Relaxed structures from a DFT study of Ni on Si's site in Si2N2O (Cmc21)

They can include metastable forms, forms that only their symmetry keeps from distorting, and reference structures, such as a clean host or a free molecule. Many lattices were held, and may come from another functional. Learned potentials proposed many of the starting structures, and made any amorphous part.

A supercell with the defect (64 N, 1 Ni, 32 O and 63 Si atoms, net moment 2 μB), relaxed in HSE06:
160
Lattice="4.4423 8.2515 -9.7118 -4.4423 -8.2515 -9.7118 -13.327 -2.7505 0" pbc="T T T"
N -1.955 -0.68 -18.668
Si -11.76 -3.575 -17.002
Si -10.448 -0.826 -16.999
Si -7.308 -0.837 -16.993
Si -1.579 -0.825 -16.997
O -13.332 -3.894 -16.756
O -8.882 -1.162 -16.75
N -11.381 -2.065 -16.25
N -6.385 -2.079 -16.241
N -2.495 -2.072 -16.242
N -6.927 0.662 -16.226
N -1.948 0.682 -16.242
Si -10.459 -4.684 -14.584
Si -7.313 -4.671 -14.565
Si -11.751 -1.91 -14.584
Si -6.013 -1.925 -14.569
Si -2.867 -1.925 -14.572
Si -10.445 0.831 -14.567
Si -7.303 0.82 -14.562
Si -1.576 0.83 -14.572
O -8.892 -4.355 -14.319
O -4.439 -1.61 -14.326
O -8.876 1.141 -14.31
O 0.002 1.139 -14.324
N -10.812 -6.212 -13.853
N -11.381 -3.429 -13.83
N -6.394 -3.429 -13.81
N -2.481 -3.426 -13.812
N -10.829 -0.679 -13.815
N -6.929 -0.686 -13.805
N -1.95 -0.679 -13.814
N -6.391 2.073 -13.813
N -2.494 2.073 -13.816
Si -10.446 -6.397 -12.191
Si -11.803 -3.525 -12.178
Si -7.287 -6.313 -12.132
Si -6.001 -3.573 -12.142
Si -2.858 -3.579 -12.142
Si -10.446 -0.824 -12.142
Si -7.301 -0.835 -12.134
Si -1.597 -0.825 -12.141
Si -6.023 1.925 -12.143
Si -2.878 1.925 -12.147
Si -1.573 4.666 -12.144
Si 1.576 4.672 -12.142
O -8.878 -6.592 -11.9
O -13.34 -3.899 -11.893
O -4.429 -3.894 -11.914
O -8.878 -1.157 -11.902
O -4.449 1.611 -11.904
O 0.002 4.35 -11.906
N -10.891 -4.85 -11.47
N -15.277 -7.574 -11.381
N -11.382 -7.579 -11.394
N -6.899 -4.82 -11.376
N -11.377 -2.068 -11.388
N -6.366 -2.068 -11.38
N -2.48 -2.078 -11.378
N -10.826 0.68 -11.386
N -6.936 0.677 -11.385
N -1.974 0.673 -11.386
N -6.401 3.428 -11.384
N -2.494 3.426 -11.384
N 1.945 6.179 -11.384
Si -16.197 -10.174 -9.713
Si -14.903 -7.423 -9.711
Si -11.751 -7.447 -9.703
Si -6.017 -7.425 -9.708
Si -7.23 -4.641 -9.691
Si -11.798 -1.89 -9.709
Si -5.961 -1.912 -9.713
Si -2.839 -1.909 -9.704
Si -10.454 0.829 -9.71
Si -7.306 0.818 -9.714
Si -1.586 0.846 -9.717
Si -6.021 3.577 -9.715
Si -2.879 3.574 -9.714
Si -1.579 6.311 -9.713
Si 1.57 6.327 -9.713
Ni -10.394 -4.617 -9.647
O -13.327 -7.113 -9.493
O -4.442 -7.109 -9.475
O -4.4 -1.526 -9.484
O -8.878 1.139 -9.47
O -0.034 1.275 -9.545
O -4.45 3.911 -9.481
O -0.006 6.64 -9.476
O -8.718 -4.148 -9.366
N -11.405 -8.97 -8.964
N -15.277 -8.93 -8.956
N -6.923 -6.177 -8.954
N -6.229 -3.439 -8.963
N -10.839 -0.671 -8.956
N -6.924 -0.693 -8.964
N -1.895 -0.674 -8.953
N -6.388 2.066 -8.961
N -2.535 2.062 -8.955
N -6.94 4.82 -8.959
N -1.943 4.803 -8.958
N 1.952 4.824 -8.957
N -10.813 -6.275 -8.935
N -11.541 -3.368 -8.924
N -2.492 -3.425 -8.949
Si -10.457 -6.337 -7.279
Si -7.311 -6.318 -7.286
Si -11.786 -3.568 -7.261
Si -5.969 -3.581 -7.275
Si -2.851 -3.575 -7.273
Si -10.46 -0.835 -7.286
Si -7.311 -0.846 -7.299
Si -1.571 -0.817 -7.267
Si -6.026 1.917 -7.29
Si -2.886 1.925 -7.279
Si -1.571 4.665 -7.284
Si 1.577 4.669 -7.286
O -8.884 -1.158 -7.054
O -8.877 -6.63 -7.011
O -4.409 -3.912 -6.975
O -4.456 1.604 -7.024
O 0.003 4.345 -7.044
O -13.347 -3.893 -6.939
N -15.246 -7.567 -6.53
N -10.849 -4.822 -6.533
N -6.915 -4.815 -6.533
N -11.379 -2.062 -6.508
N -6.377 -2.073 -6.533
N -2.504 -2.06 -6.528
N -10.826 0.679 -6.53
N -6.95 0.669 -6.548
N -1.959 0.69 -6.523
N -6.401 3.429 -6.536
N -2.503 3.432 -6.526
Si -10.462 -4.673 -4.865
Si -7.312 -4.672 -4.867
Si -6.014 -1.931 -4.86
Si -2.871 -1.921 -4.855
Si -10.458 0.826 -4.858
Si -7.319 0.808 -4.881
Si -1.575 0.831 -4.852
Si -11.756 -1.919 -4.845
O -8.885 -4.355 -4.63
O -4.445 -1.605 -4.603
O -8.882 1.145 -4.615
O -0.004 1.149 -4.602
N -11.376 -3.429 -4.096
N -6.393 -3.433 -4.102
N -2.487 -3.429 -4.102
N -10.837 -0.673 -4.093
N -6.943 -0.689 -4.108
N -1.956 -0.676 -4.098
N -2.494 2.076 -4.095
Si -11.757 -3.579 -2.429
Si -10.465 -0.828 -2.425
Si -7.323 -0.845 -2.439
Si -1.579 -0.828 -2.428
O -13.332 -3.894 -2.189
O -8.891 -1.153 -2.189
N -11.382 -2.072 -1.671
N -6.393 -2.076 -1.677
N -1.957 0.676 -1.668
